Simulation summary

Formula	Space group	System	observed	Theory	Result
sodium thallium iodide Na4TlI5	Immm	-	-	TASK	theoretical maximum bandgap in the neighbourhood of the Fermi energy 4.682 eV; theoretical gap between the highest occupied and lowest unoccupied levels 4.682 eV
In2GeSiO7	Cm	Cd substituting for In, 1 in 6	-	HSE06	theoretical maximum bandgap in the neighbourhood of the Fermi energy 3.602 eV; theoretical gap between the highest occupied and lowest unoccupied levels 0.341 eV; net magnetic moment of the simulation cell (spin only) 1 Bohr magnetons; maximum local spin moment 0.268 Bohr magnetons
B2 potassium fluoride	-	substitutional O impurity at the F site, site fraction 1/16	undoped KF (rock salt, Fm-3m): band gap = 10.8 eV (mostly low-temperature values)	r2SCAN	theoretical maximum bandgap in the neighbourhood of the Fermi energy 5.886 eV; theoretical gap between the highest occupied and lowest unoccupied levels 0.000 eV
vanadium molybdenum fluoride VMoF6	R-3	-	-	HSE06	theoretical maximum bandgap in the neighbourhood of the Fermi energy 2.507 eV; theoretical gap between the highest occupied and lowest unoccupied levels 2.507 eV; maximum local spin moment 2.003 Bohr magnetons